Formula & Space group & System & Functional & Density of states within about 0.2 eV of the Fermi level [states/eV per atom] & Energy relative to the unstrained cell [meV/atom] & Mean in-plane stress, positive in tension [GPa] \\
\hline
YAg₂Zn₂ & I4/mmm & biaxially strained by -2.4% in the (110) plane & HSE06 & 0.440 & 11.34 & -3.908 \\